Calculated properties

monoclinic HfO2 (P21/c), Ti on Hf's site next to interstitial N, charge 0, spin 1/2, about C1 symmetry, nucleus: Hf with 6 O at 2.03 to 2.25 Å and 1 N at 2.24 Å, 2.24 Å from the atom with the most spin | r2SCAN on HSE06 geometries (remark: this charge is never the stable one) | site spin magnetisation (Voronoi-cell integration) 0.005 electrons